r²SCAN+rVV10 gives an O atom (bonded to 3 Al of the surface) of reacted W(CO)6 (split into C6O5W (on Al) and O (on Al)) on bare Al(111) (coverage 0.91 per nm²) (remark: other products may be lower) a shortest bond length O-Al (to the surface) of 1.82 Å, a longest bond length O-Al (to the surface) of 1.83 Å and a height above the adsorbate-free surface's top heavy atom of 0.9 Å. r²SCAN+rVV10 gives a surface O atom (bonded to 2 Al, and to Si of the adsorbate; level with the adsorbate-free surface's top heavy atom; one of 2 alike) beside the adsorbed product of the step O-H* + O-SiH(NMe2)2* → (O)2SiH(NMe2)* + HNMe2 (earlier: SiH(NMe2)3 binds at O-H and loses NMe2 as HNMe2) on hydroxyl-covered (0001) face of alpha-Al2O3 bearing 15.3 bridged OH groups per square nanometre (at a coverage of 0.73/nm²) (remark: the product may have lower forms) a shortest bond length O-Al of 1.83 Å, a longest bond length O-Al of 2.01 Å and a bond length O-Si (to the adsorbate) of 1.63 Å.